Computed values

N at the Σ9 (114)[1-10] symmetric tilt grain boundary in fcc Cu (0.92 solute atoms per nm²) was studied in r²SCAN (remark: this method missed its lab check; a lower structure may exist), where its segregation energy from its most stable site in bulk Cu (negative if bound) (most stable site) equals -0.54 eV.